Calculated properties

Formula, Symmetry, System, Functional, Density of states within about 0.4 eV of the Fermi level [states/eV per atom]
Ca3Mo2O7, I4/mmm, cell parameters taken from Ca3Mn2O7, TASK, 0.311